Computed values

DFT (r2SCAN) gives a Zn atom (bonded to 4 O; 3.87 Å from the defect) at an O vacancy holding one H (charge +1; as H on metal; the missing O was bonded to 2 In and 2 Ga; nearest metals Ga at 1.9 Å, In at 2.2 Å, Ga at 2.6 Å, In at 2.8 Å and In at 3.5 Å) in amorphous InGaZnO4 cooled from the melt at 270 K/ps (remark: such values missed their lab check; a learned potential made the glass) a ⁶⁷Zn quadrupolar coupling constant C_Q of 16.8 MHz and an asymmetry parameter η of the electric field gradient tensor of 0.72.